We ran collision-limit rate theory on ωB97M-V//ωB97X-D3(BJ) on the bimolecular gas-phase exchange HfHI3 + BH3 → HfH2I2 + BH2I (remark: not checked against measurements; no saddle was found, and the real rate may be far lower; the pair may be trapped as a complex) and found that its log10 per-collision reaction probability (upper bound, 100 °C, high-pressure limit) is -15.9, its log10 per-collision reaction probability (upper bound, 200 °C, high-pressure limit) is -12.2, its log10 per-collision reaction probability (upper bound, 300 °C, high-pressure limit) is -9.8 and its log10 per-collision reaction probability (upper bound, 400 °C, high-pressure limit) is -8.1.